At the r²SCAN level, Sr2ZnIrO6 in I4/m shows an electron mass (in the ab plane) of 1.4 m_e and an electron mass (along c) of 23 m_e.
At the r²SCAN level, calcite (calcium carbonate) shows a calculated band gap of 5.80 eV.
According to r²SCAN, Ba₃Cu₄Al₄ in #217 has a nearest neighbours (Cu–Al) of 2.59 Å and a nearest neighbours (Ba–Cu) of 3.28 Å.
At the r²SCAN level, HfRhSi₂ in #63 shows an interband ε2 (3 eV) of 13 and an interband ε2 (5 eV) of 10.
According to r²SCAN, Mg₄ZrAg₅ in #123 (remark: metallic, and in good metals electrons carry most of the heat) has a bulk over shear modulus of 2.52, a longitudinal sound speed of 4.24 km/s, a transverse sound speed of 2.16 km/s, a mean sound speed of 2.42 km/s, a Debye temperature of 273 K and a minimum lattice thermal conductivity of 0.68 W/(m K).
According to r²SCAN, CsK2CoH6 in R-3 has an electron density of states mass of 1.5 m_e, an effective density of conduction states at 300 K of 4.7e+19 per cm³, a distance to the next conduction band of 0.42 eV and a distance to the next valence band of 0.00 eV.
According to r2SCAN+rVV10, Cs₂AgLuBr₆ in #225 has a volume of 33.9 Å³ per atom.
At the r2SCAN + SOC level, LiICl₄ (lithium tetrachloroiodate) in #14 shows a valence spin splitting of 0.00 meV, a valence spin splitting coefficient α of 0.00 eV Å, a conduction spin splitting of 0.00 meV and a conduction spin splitting coefficient α of 0.00 eV Å.
According to r²SCAN, Nd₂TeO₆ in #19 has a bulk modulus of 129 GPa.
At the r2SCAN+rVV10 level, K₄Sb₃ in #63 shows a reflectance (450 nm) of 22 %, a reflectance (550 nm) of 30 %, a reflectance (633 nm) of 26 % and a reflectance (650 nm) of 25 %.
At the r2SCAN+rVV10 level, RbCeTeSe in #160 shows a field gradient Vzz (Rb) of -3.31 ×10²¹ V/m², a field gradient's asymmetry (Rb) of 0.00, a quadrupole coupling size (Rb) of 10.7 MHz, a highest NQR line (Rb) of 5.34 MHz, a field gradient Vzz (Te) of 1.65 ×10²¹ V/m² and a field gradient's asymmetry (Te) of 0.02.
At the r2SCAN+rVV10 shifted to the HSE06 gap level, GeTe in Pmmn shows a calculated onset above band gap of 0.07 eV, an onset of direct absorption at 10 per μm of 0.91 eV, a direct absorption at 589 nm of 170 per μm and an efficiency of an ideal solar cell 0.5 μm thick by direct absorption of 14.7 %.